Simulation summary

Crystal  Method  Remark  Result
RuTi on amorphous SiO2  r²SCAN with HSE06 band edges  a learned potential made the glass; doubtful  hole injection barrier 5.293 eV
largely disordered Zr3Ir electrode on amorphous Al2O3, with 4.5 O/nm² at the interface  r²SCAN with HSE06 band edges  a learned potential made the glass; doubtful  hole injection barrier 4.962 eV
CaGa electrode on amorphous SiO2  r²SCAN with HSE06 band edges  a learned potential made the glass; doubtful  hole injection barrier 6.203 eV
Lu3Mo on amorphous Al2O3  r²SCAN with HSE06 band edges  a learned potential made the glass; doubtful  hole injection barrier 5.087 eV
amorphous Y0.6Ta0.4O1.9/GaN interface  r²SCAN with hybrid band edges  a learned potential made the glass  VBO (hole barrier) 1.057 eV
Cr3Zr electrode on amorphous ZrO2  r²SCAN with HSE06 band edges  a learned potential made the glass; doubtful  hole injection barrier 4.16 eV
amorphous Si0.8Sc0.2O1.9/GaN interface  r²SCAN with hybrid band edges  a learned potential made the glass  VBO (hole barrier) 1.743 eV
MnSc on amorphous Al2O3  r²SCAN with HSE06 band edges  a learned potential made the glass; doubtful  hole injection barrier 5.01 eV